Relaxed structures from a DFT study of Cu substituting for Al at the coincidence interface of Al3Sc(111) with N-terminated wurtzite AlN(000-1)

They can include metastable forms and reference structures, such as a clean host or a free molecule. Learned potentials proposed many of the starting structures, and made any amorphous part.

A slab (Al132CuN52Sc27, net moment 6.4 μB), relaxed in r2SCAN with the first 42 atoms held:
212
Lattice="11.5584 0 0 -5.7792 10.0099 0 0 0 37.7" pbc="T T F"
N 8.093 0.797 13.529
N -0.288 1.554 13.53
Al 9.463 2.091 13.466
N 9.018 3.924 13.533
N 5.02 0.044 13.587
N 2.839 2.342 13.647
N 5.932 3.157 13.574
N 0.586 4.606 13.583
N 3.678 5.422 13.57
N 6.767 6.238 13.65
N -1.651 6.96 13.588
N 1.432 7.695 13.643
N 4.521 8.515 13.576
N -3.883 9.276 13.588
Al 3.24 0.523 14.183
Al 6.345 1.363 14.18
Al 1.031 2.829 14.208
Al 4.173 3.673 14.19
Al 7.252 4.425 14.202
Al -1.172 5.153 14.186
Al 1.919 5.875 14.188
Al 4.947 6.727 14.184
Al -3.413 7.491 14.183
Al -0.34 8.261 14.179
Al 2.761 9.023 14.195
Al 5.872 9.765 14.184
Al -2.12 7.066 16.731
Al -3.563 9.593 16.725
Al -0.656 9.577 16.728
Al 6.552 2.018 16.8
Al 0.74 2.106 16.828
Sc 3.612 2.074 16.824
Al 5.075 4.538 16.765
Al 7.989 4.525 16.83
Al -0.712 4.599 16.801
Al 2.209 4.629 16.763
Sc 6.587 7.032 16.822
Sc 0.801 7.121 16.827
Al 3.72 7.064 16.758
Al 2.271 9.589 16.826
Al 5.16 9.605 16.795
Sc 9.444 2.069 16.915
N 3.24 0.55 6.542
N 4.124 3.631 6.534
N 1.892 5.927 6.54
N 5.008 6.716 6.501
N -3.433 7.481 6.542
N -0.328 8.248 6.52
N 6.351 1.312 6.553
N 0.998 2.846 6.59
N 7.237 4.399 6.554
N -1.214 5.17 6.566
N 2.786 9.017 6.56
N 5.895 9.795 6.615
Al 5.07 0.016 6.836
N 9.461 2.089 6.814
Al 0.519 4.604 6.85
Al -1.601 6.952 6.843
Al 4.616 8.488 6.845
Al 8.087 0.833 6.873
Al -0.296 1.562 6.86
Al 2.733 2.362 6.863
Al 5.918 3.053 6.858
Al 9.06 3.909 6.875
Al 3.721 5.473 6.853
Al 6.728 6.217 6.851
Al 1.394 7.744 6.859
Al -3.929 9.295 6.878
N 4.981 0.037 8.81
Al 9.452 2.083 8.833
N 2.843 2.329 8.798
N 5.895 3.166 8.798
N 0.591 4.684 8.816
N 3.657 5.402 8.799
N 6.806 6.215 8.793
N -1.682 6.985 8.814
N 1.465 7.715 8.797
N 4.523 8.494 8.816
N -3.842 9.263 8.815
N 8.104 0.757 8.889
N 8.976 3.917 8.889
N -0.307 1.581 8.964
Al 6.319 1.326 9.183
Al 1.042 2.874 9.186
Al -1.202 5.192 9.195
Al 5 6.709 9.203
Al -0.334 8.254 9.205
Al 5.893 9.766 9.172
Al 3.244 0.541 9.296
Al 4.125 3.629 9.287
Al 7.218 4.434 9.29
Al 1.899 5.936 9.291
Al -3.424 7.479 9.295
Al 2.779 8.988 9.296
N 6.309 1.343 11.149
N 3.227 0.55 11.218
N 1.07 2.87 11.162
N 4.128 3.632 11.203
N 7.208 4.443 11.202
N -1.181 5.19 11.159
N 1.904 5.939 11.21
N 5.007 6.704 11.169
N -3.436 7.474 11.218
N -0.317 8.253 11.18
N 2.762 8.981 11.209
N 5.908 9.738 11.151
Al 8.073 0.78 11.543
Al -0.273 1.557 11.461
N 9.448 2.096 11.456
Al 5.015 0.04 11.64
Al 9.009 3.947 11.551
Al 0.578 4.636 11.643
Al -1.644 6.965 11.643
Al 4.556 8.501 11.639
Al 2.809 2.349 11.678
Al 5.908 3.131 11.657
Al 3.682 5.429 11.652
Al 6.768 6.224 11.681
Al 1.436 7.714 11.678
Al -3.891 9.273 11.656
Sc 0.805 0.429 19.222
Al 3.676 0.388 19.169
Sc 6.568 0.367 19.22
Al 9.471 0.384 19.203
Al -0.662 2.932 19.205
Al 2.207 2.933 19.17
Al 5.119 2.895 19.151
Al 7.976 2.897 19.204
Sc -2.148 5.419 19.223
Al 0.766 5.409 19.151
Sc 3.67 5.409 19.224
Al 6.543 5.382 19.173
Al -3.547 7.926 19.171
Al -0.684 7.912 19.167
Al 2.255 7.909 19.17
Al 5.121 7.924 19.151
Sc 0.781 3.752 21.549
Al -0.653 1.237 21.569
Al 2.224 1.241 21.558
Al 5.114 1.232 21.552
Al 8.005 1.232 21.567
Al -2.116 3.747 21.569
Al 3.667 3.744 21.556
Sc 6.549 3.733 21.557
Al -3.562 6.241 21.563
Al -0.671 6.245 21.552
Al 2.235 6.241 21.556
Al 5.117 6.239 21.563
Al -4.993 8.748 21.56
Sc -2.106 8.745 21.555
Al 0.784 8.739 21.551
Sc 3.677 8.739 21.553
Al 0.779 2.069 23.918
Sc 3.674 2.07 23.916
Al 6.564 2.081 23.938
Sc 9.45 2.074 23.938
Al -0.668 4.574 23.925
Al 2.235 4.578 23.911
Al 5.112 4.577 23.917
Al 8.003 4.574 23.929
Al -2.113 7.073 23.921
Sc 0.783 7.078 23.909
Al 3.679 7.072 23.915
Sc 6.562 7.075 23.944
Al -3.559 9.579 23.912
Al -0.659 9.583 23.919
Al 2.229 9.583 23.928
Al 5.12 9.581 23.922
Sc 0.776 0.405 26.284
Al 3.665 0.371 26.272
Sc 6.571 0.419 26.264
Al 9.457 0.415 26.312
Al -0.692 2.894 26.313
Al 2.254 2.884 26.27
Al 5.133 2.928 26.283
Al 8.003 2.919 26.336
Sc -2.108 5.399 26.275
Al 0.791 5.424 26.26
Sc 3.674 5.411 26.294
Al 6.562 5.377 26.309
Al -3.537 7.918 26.311
Al -0.678 7.912 26.267
Al 2.239 7.915 26.266
Al 5.122 7.914 26.313
Al 5 1.302 28.496
Sc 0.834 3.728 28.54
Al 0.781 8.634 28.483
Al -3.601 6.245 28.609
Al -0.606 6.242 28.589
Al 2.208 1.209 28.684
Al 8.15 1.35 28.692
Al 3.683 3.784 28.704
Al 2.246 6.24 28.682
Al 5.1 6.228 28.703
Al -4.983 8.764 28.679
Sc 3.643 8.756 28.666
Al -0.667 1.246 28.789
Sc 6.544 3.722 28.791
Sc -2.066 8.737 28.788
Al -2.055 3.769 28.885
Al 6.407 0.311 30.499
Cu -0.274 4.592 30.738
Al -2.11 6.213 30.832
Sc 0.72 7.245 30.949
Sc 3.835 1.995 30.965
Al 0.849 2.106 30.957
Al 3.678 7.031 31.046
Sc 6.622 7.032 31.006
Al 5.223 9.57 30.963
Al 2.23 4.595 31.078
Al 4.917 4.671 31.134
Al -3.715 9.695 31.133

A slab (Al132CuN52Sc27, net moment 6.4 μB), relaxed in r2SCAN with the first 42 atoms held:
212
Lattice="11.5584 0 0 -5.7792 10.0099 0 0 0 37.7" pbc="T T F"
N 8.093 0.797 13.529
N -0.288 1.554 13.53
Al 9.463 2.091 13.466
N 9.018 3.924 13.533
N 5.02 0.044 13.587
N 2.839 2.342 13.647
N 5.932 3.157 13.574
N 0.586 4.606 13.583
N 3.678 5.422 13.57
N 6.767 6.238 13.65
N -1.651 6.96 13.588
N 1.432 7.695 13.643
N 4.521 8.515 13.576
N -3.883 9.276 13.588
Al 3.24 0.523 14.183
Al 6.345 1.363 14.18
Al 1.031 2.829 14.208
Al 4.173 3.673 14.19
Al 7.252 4.425 14.202
Al -1.172 5.153 14.186
Al 1.919 5.875 14.188
Al 4.947 6.727 14.184
Al -3.413 7.491 14.183
Al -0.34 8.261 14.179
Al 2.761 9.023 14.195
Al 5.872 9.765 14.184
Al -2.12 7.066 16.731
Al -3.563 9.593 16.725
Al -0.656 9.577 16.728
Al 6.552 2.018 16.8
Al 0.74 2.106 16.828
Sc 3.612 2.074 16.824
Al 5.075 4.538 16.765
Al 7.989 4.525 16.83
Al -0.712 4.599 16.801
Al 2.209 4.629 16.763
Sc 6.587 7.032 16.822
Sc 0.801 7.121 16.827
Al 3.72 7.064 16.758
Al 2.271 9.589 16.826
Al 5.16 9.605 16.795
Sc 9.444 2.069 16.915
N 3.24 0.551 6.542
N 4.124 3.631 6.534
N 1.892 5.927 6.54
N 5.008 6.716 6.501
N -3.433 7.481 6.542
N -0.328 8.248 6.52
N 6.351 1.312 6.553
N 0.998 2.846 6.59
N 7.237 4.399 6.554
N -1.214 5.17 6.566
N 2.786 9.017 6.56
N 5.895 9.795 6.616
Al 5.07 0.016 6.836
N 9.461 2.09 6.814
Al 0.518 4.604 6.85
Al -1.601 6.952 6.843
Al 4.616 8.488 6.845
Al 8.087 0.833 6.874
Al -0.296 1.562 6.859
Al 2.733 2.363 6.863
Al 5.918 3.053 6.857
Al 9.06 3.909 6.875
Al 3.72 5.473 6.853
Al 6.728 6.217 6.851
Al 1.394 7.744 6.859
Al -3.929 9.295 6.878
N 4.981 0.037 8.81
Al 9.452 2.083 8.833
N 2.843 2.329 8.798
N 5.895 3.166 8.797
N 0.59 4.684 8.816
N 3.657 5.402 8.799
N 6.806 6.215 8.793
N -1.682 6.985 8.815
N 1.465 7.715 8.797
N 4.523 8.494 8.816
N -3.842 9.263 8.815
N 8.104 0.757 8.889
N 8.976 3.917 8.889
N -0.308 1.581 8.966
Al 6.318 1.326 9.183
Al 1.042 2.874 9.185
Al -1.202 5.192 9.195
Al 5 6.709 9.203
Al -0.334 8.254 9.205
Al 5.893 9.766 9.172
Al 3.244 0.541 9.296
Al 4.125 3.63 9.287
Al 7.218 4.434 9.29
Al 1.899 5.936 9.291
Al -3.424 7.479 9.295
Al 2.779 8.988 9.296
N 6.309 1.343 11.149
N 3.227 0.55 11.218
N 1.07 2.87 11.162
N 4.128 3.632 11.203
N 7.208 4.443 11.202
N -1.182 5.19 11.159
N 1.904 5.939 11.21
N 5.007 6.704 11.169
N -3.436 7.475 11.218
N -0.318 8.253 11.18
N 2.762 8.981 11.21
N 5.908 9.738 11.151
Al 8.073 0.78 11.544
Al -0.274 1.557 11.459
N 9.448 2.096 11.456
Al 5.014 0.04 11.64
Al 9.009 3.947 11.551
Al 0.578 4.636 11.643
Al -1.644 6.965 11.643
Al 4.556 8.501 11.639
Al 2.809 2.349 11.678
Al 5.908 3.131 11.657
Al 3.682 5.429 11.652
Al 6.768 6.224 11.681
Al 1.436 7.714 11.678
Al -3.891 9.273 11.657
Sc 0.805 0.43 19.223
Al 3.675 0.388 19.17
Sc 6.567 0.367 19.219
Al 9.471 0.385 19.204
Al -0.662 2.931 19.205
Al 2.206 2.933 19.171
Al 5.119 2.894 19.153
Al 7.975 2.896 19.205
Sc -2.148 5.418 19.222
Al 0.766 5.409 19.151
Sc 3.669 5.409 19.223
Al 6.542 5.382 19.173
Al -3.548 7.926 19.171
Al -0.683 7.912 19.168
Al 2.255 7.909 19.17
Al 5.121 7.924 19.15
Sc 0.781 3.752 21.549
Al -0.669 6.245 21.549
Al -0.654 1.236 21.572
Al 2.224 1.241 21.561
Al 5.113 1.232 21.554
Al 8.004 1.231 21.567
Al -2.116 3.745 21.568
Al 3.667 3.743 21.558
Sc 6.549 3.732 21.558
Al -3.562 6.242 21.559
Al 2.235 6.241 21.555
Al 5.116 6.239 21.56
Al -4.993 8.749 21.559
Sc -2.107 8.745 21.555
Al 0.784 8.741 21.551
Sc 3.677 8.739 21.553
Al 0.777 2.069 23.923
Sc 3.669 2.072 23.929
Al 6.56 2.078 23.938
Sc 9.447 2.073 23.942
Al -0.665 4.572 23.922
Al 2.234 4.577 23.912
Al 5.109 4.577 23.913
Al 7.999 4.571 23.926
Al -2.112 7.075 23.915
Sc 0.784 7.078 23.904
Al 3.679 7.069 23.913
Sc 6.563 7.074 23.938
Al -3.558 9.581 23.913
Al -0.664 9.584 23.922
Al 2.227 9.583 23.929
Al 5.119 9.581 23.923
Sc -2.109 5.397 26.249
Sc 0.775 0.404 26.286
Al 3.66 0.376 26.291
Sc 6.565 0.415 26.266
Al 9.455 0.42 26.322
Al -0.686 2.893 26.328
Al 2.235 2.895 26.295
Al 5.131 2.928 26.296
Al 0.796 5.41 26.258
Sc 3.677 5.41 26.285
Al 6.557 5.377 26.303
Al -3.532 7.925 26.301
Al -0.681 7.917 26.262
Al 2.234 7.906 26.27
Al 5.129 7.909 26.308
Al 8.005 2.915 26.352
Al 5 1.299 28.514
Al -0.584 6.255 28.508
Al 7.941 6.263 28.547
Al 0.784 8.629 28.503
Sc 0.813 3.747 28.592
Sc 3.649 8.754 28.643
Al 2.182 1.214 28.713
Al 8.112 1.32 28.707
Al 3.673 3.786 28.708
Al 2.254 6.24 28.681
Al 5.102 6.232 28.703
Al -4.978 8.754 28.671
Al -0.673 1.246 28.803
Al -2.079 3.736 28.83
Sc 6.545 3.731 28.807
Sc -2.07 8.733 28.822
Cu -2.082 5.862 30.355
Al 6.359 0.275 30.535
Sc 0.632 7.106 30.916
Sc 3.815 2.004 30.977
Sc 6.735 6.97 30.977
Al 3.71 7.056 31.035
Al 5.225 9.495 30.952
Al 0.805 2.034 31.082
Al 2.254 4.62 31.114
Al 4.935 4.683 31.129
Al -3.715 9.684 31.152
Al -0.429 4.388 31.279

A slab (Al132CuN52Sc27, net moment 6.4 μB), relaxed in r2SCAN with the first 42 atoms held:
212
Lattice="11.5584 0 0 -5.7792 10.0099 0 0 0 37.7" pbc="T T F"
N 8.093 0.797 13.529
N -0.288 1.554 13.53
Al 9.463 2.091 13.466
N 9.018 3.924 13.533
N 5.02 0.044 13.587
N 2.839 2.342 13.647
N 5.932 3.157 13.574
N 0.586 4.606 13.583
N 3.678 5.422 13.57
N 6.767 6.238 13.65
N -1.651 6.96 13.588
N 1.432 7.695 13.643
N 4.521 8.515 13.576
N -3.883 9.276 13.588
Al 3.24 0.523 14.183
Al 6.345 1.363 14.18
Al 1.031 2.829 14.208
Al 4.173 3.673 14.19
Al 7.252 4.425 14.202
Al -1.172 5.153 14.186
Al 1.919 5.875 14.188
Al 4.947 6.727 14.184
Al -3.413 7.491 14.183
Al -0.34 8.261 14.179
Al 2.761 9.023 14.195
Al 5.872 9.765 14.184
Al -2.12 7.066 16.731
Al -3.563 9.593 16.725
Al -0.656 9.577 16.728
Al 6.552 2.018 16.8
Al 0.74 2.106 16.828
Sc 3.612 2.074 16.824
Al 5.075 4.538 16.765
Al 7.989 4.525 16.83
Al -0.712 4.599 16.801
Al 2.209 4.629 16.763
Sc 6.587 7.032 16.822
Sc 0.801 7.121 16.827
Al 3.72 7.064 16.758
Al 2.271 9.589 16.826
Al 5.16 9.605 16.795
Sc 9.444 2.069 16.915
N 3.24 0.55 6.542
N 4.124 3.631 6.534
N 1.892 5.927 6.54
N 5.008 6.716 6.501
N -3.433 7.481 6.542
N -0.328 8.248 6.52
N 6.351 1.312 6.553
N 0.998 2.846 6.59
N 7.237 4.399 6.554
N -1.214 5.17 6.566
N 2.786 9.017 6.56
N 5.895 9.795 6.616
Al 5.07 0.016 6.836
N 9.461 2.089 6.814
Al 0.519 4.604 6.85
Al -1.601 6.952 6.843
Al 4.616 8.488 6.845
Al 8.088 0.833 6.873
Al -0.296 1.562 6.86
Al 2.733 2.362 6.863
Al 5.918 3.053 6.857
Al 9.06 3.909 6.875
Al 3.721 5.473 6.853
Al 6.728 6.217 6.851
Al 1.393 7.744 6.859
Al -3.929 9.295 6.878
N 4.981 0.037 8.81
Al 9.452 2.083 8.833
N 2.843 2.329 8.798
N 5.895 3.166 8.798
N 0.59 4.684 8.816
N 3.657 5.402 8.8
N 6.806 6.215 8.793
N -1.682 6.985 8.814
N 1.465 7.715 8.797
N 4.523 8.494 8.816
N -3.842 9.263 8.815
N 8.104 0.757 8.889
N 8.976 3.917 8.889
N -0.308 1.581 8.966
Al 6.318 1.326 9.183
Al 1.042 2.874 9.185
Al -1.202 5.192 9.195
Al 5 6.709 9.203
Al -0.334 8.254 9.205
Al 5.893 9.766 9.172
Al 3.244 0.541 9.296
Al 4.125 3.629 9.287
Al 7.218 4.434 9.29
Al 1.899 5.936 9.292
Al -3.424 7.479 9.295
Al 2.779 8.988 9.295
N 6.309 1.343 11.149
N 3.227 0.55 11.217
N 1.07 2.87 11.162
N 4.128 3.632 11.203
N 7.208 4.443 11.202
N -1.182 5.19 11.159
N 1.904 5.939 11.21
N 5.007 6.704 11.169
N -3.436 7.474 11.218
N -0.317 8.253 11.18
N 2.762 8.981 11.209
N 5.908 9.738 11.151
Al 8.073 0.78 11.543
Al -0.274 1.557 11.459
N 9.448 2.096 11.456
Al 5.014 0.04 11.64
Al 9.009 3.947 11.551
Al 0.578 4.636 11.643
Al -1.644 6.965 11.643
Al 4.556 8.501 11.639
Al 2.809 2.349 11.678
Al 5.908 3.13 11.656
Al 3.682 5.429 11.652
Al 6.768 6.224 11.681
Al 1.436 7.714 11.678
Al -3.891 9.273 11.657
Al 0.766 5.408 19.149
Sc 0.806 0.429 19.221
Al 3.675 0.388 19.167
Sc 6.567 0.367 19.222
Al 9.472 0.384 19.203
Al -0.661 2.932 19.205
Al 2.207 2.934 19.169
Al 5.119 2.895 19.151
Al 7.976 2.897 19.206
Sc -2.148 5.419 19.224
Sc 3.67 5.41 19.224
Al 6.544 5.382 19.174
Al -3.548 7.925 19.172
Al -0.683 7.912 19.167
Al 2.256 7.909 19.17
Al 5.122 7.923 19.152
Al 5.113 1.232 21.55
Sc 0.783 3.754 21.547
Sc -2.107 8.744 21.548
Al -0.653 1.238 21.567
Al 2.224 1.241 21.557
Al 8.005 1.233 21.567
Al -2.115 3.749 21.571
Al 3.667 3.746 21.556
Sc 6.549 3.732 21.56
Al -3.563 6.242 21.564
Al -0.672 6.244 21.552
Al 2.235 6.242 21.556
Al 5.118 6.24 21.565
Al -4.995 8.747 21.561
Al 0.785 8.74 21.552
Sc 3.677 8.741 21.558
Al 0.782 2.071 23.916
Sc 3.671 2.074 23.91
Al 6.565 2.083 23.937
Sc 9.457 2.075 23.929
Al -0.661 4.572 23.926
Al 2.231 4.577 23.919
Al 5.115 4.575 23.929
Al 7.999 4.568 23.94
Al -2.116 7.068 23.914
Sc 0.784 7.077 23.904
Al 3.677 7.072 23.922
Sc 6.555 7.072 23.948
Al -3.562 9.576 23.91
Al -0.663 9.581 23.911
Al 2.235 9.582 23.933
Al 5.114 9.581 23.932
Al 3.66 0.379 26.241
Al -0.68 7.913 26.241
Sc 0.781 0.398 26.282
Sc 6.564 0.414 26.263
Al 9.452 0.436 26.343
Al -0.665 2.906 26.3
Al 2.234 2.894 26.282
Al 5.131 2.924 26.285
Al 8.008 2.906 26.345
Sc -2.105 5.406 26.283
Al 0.789 5.42 26.27
Sc 3.673 5.411 26.295
Al 6.567 5.371 26.33
Al -3.562 7.896 26.309
Al 2.239 7.917 26.268
Al 5.103 7.921 26.325
Cu 8.226 1.399 28.435
Al 4.998 1.271 28.467
Al 0.758 8.66 28.459
Sc 0.793 3.741 28.594
Al -0.656 6.247 28.634
Al 2.186 1.207 28.686
Al 3.665 3.774 28.702
Al -3.547 6.173 28.688
Al 2.239 6.239 28.679
Al 5.103 6.213 28.696
Al -5.001 8.746 28.671
Sc -2.086 8.751 28.662
Sc 3.603 8.772 28.706
Al 10.828 1.252 28.813
Sc 6.538 3.649 28.819
Al -2.092 3.681 28.772
Al 6.754 0.535 30.269
Sc 3.874 1.966 30.933
Al -2.13 6.841 30.949
Sc 0.788 7.329 30.922
Al 0.889 2.038 31.034
Al -0.462 4.704 31.001
Al 3.692 7.008 31.036
Sc 6.573 6.994 31.009
Al 5.264 9.578 30.98
Al 2.231 4.583 31.141
Al 4.912 4.637 31.133
Al -3.636 9.577 31.073

A slab (Al132CuN52Sc27, net moment 6.4 μB), relaxed in r2SCAN with the first 42 atoms held:
212
Lattice="11.5584 0 0 -5.7792 10.0099 0 0 0 37.7" pbc="T T F"
N 8.093 0.797 13.529
N -0.288 1.554 13.53
Al 9.463 2.091 13.466
N 9.018 3.924 13.533
N 5.02 0.044 13.587
N 2.839 2.342 13.647
N 5.932 3.157 13.574
N 0.586 4.606 13.583
N 3.678 5.422 13.57
N 6.767 6.238 13.65
N -1.651 6.96 13.588
N 1.432 7.695 13.643
N 4.521 8.515 13.576
N -3.883 9.276 13.588
Al 3.24 0.523 14.183
Al 6.345 1.363 14.18
Al 1.031 2.829 14.208
Al 4.173 3.673 14.19
Al 7.252 4.425 14.202
Al -1.172 5.153 14.186
Al 1.919 5.875 14.188
Al 4.947 6.727 14.184
Al -3.413 7.491 14.183
Al -0.34 8.261 14.179
Al 2.761 9.023 14.195
Al 5.872 9.765 14.184
Al -2.12 7.066 16.731
Al -3.563 9.593 16.725
Al -0.656 9.577 16.728
Al 6.552 2.018 16.8
Al 0.74 2.106 16.828
Sc 3.612 2.074 16.824
Al 5.075 4.538 16.765
Al 7.989 4.525 16.83
Al -0.712 4.599 16.801
Al 2.209 4.629 16.763
Sc 6.587 7.032 16.822
Sc 0.801 7.121 16.827
Al 3.72 7.064 16.758
Al 2.271 9.589 16.826
Al 5.16 9.605 16.795
Sc 9.444 2.069 16.915
N 3.24 0.551 6.542
N 4.124 3.632 6.535
N 1.892 5.927 6.541
N 5.008 6.716 6.502
N -3.433 7.481 6.543
N -0.328 8.249 6.521
N 6.351 1.312 6.556
N 0.997 2.846 6.593
N 7.237 4.4 6.555
N -1.214 5.171 6.566
N 2.786 9.017 6.56
N 5.895 9.795 6.618
Al 5.07 0.016 6.837
N 9.462 2.09 6.816
Al -1.601 6.953 6.843
Al 4.616 8.488 6.846
Al 8.087 0.833 6.875
Al -0.296 1.562 6.862
Al 2.733 2.363 6.864
Al 5.918 3.054 6.858
Al 9.06 3.91 6.876
Al 0.519 4.605 6.85
Al 3.72 5.474 6.854
Al 6.728 6.217 6.852
Al 1.394 7.745 6.859
Al -3.928 9.295 6.878
N 4.981 0.037 8.811
Al 9.452 2.083 8.834
N 2.843 2.329 8.799
N 5.895 3.166 8.798
N 0.59 4.684 8.817
N 3.657 5.402 8.8
N 6.806 6.215 8.794
N -1.682 6.985 8.815
N 1.465 7.715 8.797
N 4.523 8.494 8.817
N -3.842 9.263 8.816
N 8.104 0.757 8.89
N 8.976 3.917 8.889
N -0.308 1.581 8.968
Al 6.318 1.327 9.182
Al 1.042 2.875 9.185
Al -1.202 5.192 9.195
Al 5 6.709 9.204
Al -0.334 8.254 9.206
Al 5.893 9.766 9.172
Al 3.244 0.542 9.296
Al 4.125 3.63 9.288
Al 7.218 4.434 9.29
Al 1.899 5.936 9.292
Al -3.424 7.479 9.296
Al 2.779 8.988 9.296
N 6.309 1.343 11.149
N 3.227 0.55 11.218
N 1.07 2.87 11.162
N 4.128 3.632 11.204
N 7.208 4.443 11.203
N -1.182 5.19 11.159
N 1.904 5.94 11.21
N 5.007 6.704 11.17
N -3.436 7.475 11.218
N -0.318 8.253 11.18
N 2.762 8.982 11.21
N 5.908 9.738 11.151
Al 8.073 0.78 11.543
Al -0.274 1.557 11.458
N 9.448 2.096 11.455
Al 5.014 0.041 11.64
Al 9.009 3.948 11.551
Al 0.578 4.636 11.643
Al -1.644 6.965 11.643
Al 4.556 8.501 11.639
Al 2.809 2.349 11.679
Al 5.908 3.131 11.656
Al 3.682 5.429 11.652
Al 6.768 6.224 11.681
Al 1.435 7.714 11.679
Al -3.891 9.273 11.657
Sc 0.807 0.427 19.221
Al 3.677 0.387 19.169
Sc 6.569 0.366 19.22
Al 9.472 0.382 19.202
Al -0.661 2.931 19.205
Al 2.208 2.933 19.17
Al 5.12 2.894 19.15
Al 7.976 2.896 19.204
Sc -2.147 5.418 19.224
Al 0.767 5.407 19.151
Sc 3.671 5.408 19.224
Al 6.544 5.382 19.174
Al -3.546 7.924 19.173
Al -0.684 7.911 19.168
Al 2.257 7.908 19.17
Al 5.122 7.922 19.152
Al 5.115 1.23 21.55
Sc 0.784 3.751 21.549
Al -0.651 1.236 21.567
Al 2.226 1.24 21.556
Al 8.007 1.23 21.565
Al -2.113 3.746 21.568
Al 3.669 3.744 21.556
Sc 6.549 3.731 21.555
Al -3.56 6.24 21.565
Al -0.671 6.242 21.556
Al 2.238 6.239 21.559
Al 5.12 6.238 21.565
Al -4.992 8.744 21.561
Sc -2.106 8.742 21.554
Al 0.786 8.737 21.553
Sc 3.68 8.737 21.554
Al 0.782 2.07 23.915
Sc 3.672 2.069 23.915
Al 6.566 2.079 23.933
Sc 9.457 2.069 23.931
Al -0.664 4.569 23.929
Al 2.235 4.576 23.92
Al 5.118 4.577 23.921
Al 8.006 4.572 23.928
Al -2.115 7.07 23.924
Sc 0.785 7.074 23.911
Al 3.687 7.069 23.922
Al -3.558 9.574 23.916
Al -0.655 9.583 23.912
Al 2.232 9.58 23.923
Al 5.124 9.577 23.924
Sc 6.566 7.074 23.952
Sc 0.78 0.406 26.257
Al 3.663 0.377 26.254
Sc 6.574 0.412 26.26
Al 9.47 0.406 26.308
Al -0.679 2.893 26.314
Al 2.242 2.89 26.285
Al 5.135 2.931 26.275
Al 8.005 2.916 26.318
Sc -2.107 5.401 26.283
Al 0.792 5.412 26.277
Sc 3.688 5.414 26.294
Al 6.573 5.375 26.308
Al -0.68 7.91 26.251
Al 2.255 7.908 26.255
Al -3.576 7.917 26.372
Al 5.16 7.921 26.364
Al 4.995 1.317 28.468
Al 0.792 8.614 28.453
Sc 0.804 3.721 28.595
Al -0.64 6.238 28.63
Cu -4.941 8.682 28.619
Al 2.18 1.149 28.659
Al 8.172 1.35 28.676
Al 3.675 3.785 28.699
Al 2.26 6.218 28.677
Al -3.561 6.26 28.661
Al 5.153 6.276 28.682
Sc 3.614 8.742 28.653
Sc -2.018 8.769 28.693
Al -0.632 1.176 28.77
Sc 6.545 3.719 28.774
Al -2.075 3.751 28.793
Al 6.425 0.323 30.445
Al 5.309 9.442 30.833
Sc 3.811 1.962 30.927
Al -2.112 6.819 30.925
Sc 0.803 7.265 30.934
Al 0.886 2.015 31.007
Al -0.451 4.669 31.014
Sc 6.608 6.91 31.046
Al 3.731 7.003 31.002
Al -3.664 9.503 30.985
Al 2.236 4.557 31.141
Al 4.913 4.612 31.12
